First-principles data

Hf0.5Zr0.5O2/SiO2/(001) Si heterostructure, Hf atom (bonded to 1 H at 2.00 Å and 6 O at 2.06 to 2.28 Å; bonded to the added H; 4.8 Å into the amorphous Hf0.5Zr0.5O2 from the SiO2/Hf0.5Zr0.5O2 interface nearest the channel's upper face) at interstitial H (charge -1; 4.4 Å into the amorphous Hf0.5Zr0.5O2 from the SiO2/Hf0.5Zr0.5O2 interface nearest the channel's lower face) in a stack by PBEsol ΔSCF on HSE06 geometries (remark: atoms' shifts narrowly missed their lab check; one small model of the interface; includes a wider rearrangement of the stack; without the defect, a final state kept from drawing electrons into an empty level; a final state kept from drawing electrons into an empty level; the frozen core made Hf's shifts 21% too large in test molecules; not converged with the cell's size) -> core-level Hf 4f binding-energy shift (relative to the same atom without the defect) -0.40 eV, initial-state part of the Hf 4f shift (relative to the same atom without the defect) -0.35 eV